First-principles data

optB88-vdW predicts that the (010) surface of Ge6SiC (Cm) (3.8 Å film) has a conduction band minimum below the vacuum level of 4.00 eV.
HSE03 predicts that a (100) slab of Ag₂BGaO₄ (I4̄, no. 82) (9.7 Å thick layer) has a conduction band minimum below the vacuum level of 3.86 eV.
MS2 predicts that a (100) slab of H₄K₂Pt (P4₂/mnm, no. 136) (11.1 Å thick layer) has a conduction band minimum below the vacuum level of 1.50 eV.
DFT-HSE06 predicts that a (100) slab of CsI₃Pb (Cmcm, no. 63) (9.4 Å thick layer) has a conduction band minimum below the vacuum level of 2.98 eV.
DFT-r2SCAN predicts that a (100)-oriented slab of ordered Cs₀.₆Rb₀.₄I (thickness ≈ 8 Å, indexed as {211} in the underlying cubic cell, K substituted for the outermost Cs) has a conduction band minimum below the vacuum level of 1.85 eV.
DFT-r2SCAN gives a (110) slab of Br₂Cl₄Cs₂Hf (C2/m, no. 12) (12.7 Å thick layer) a conduction band minimum below the vacuum level of 2.04 eV.
DFT-r2SCAN predicts that a two-dimensional structure of S₂SnZn (remark: doubtful) has a conduction band minimum below the vacuum level of 4.04 eV.
DFT (LDA) predicts that a two-dimensional structure of GeO₃Sn (P2₁/c, no. 14) (number of layers: 1) has a conduction band minimum below the vacuum level of 3.70 eV.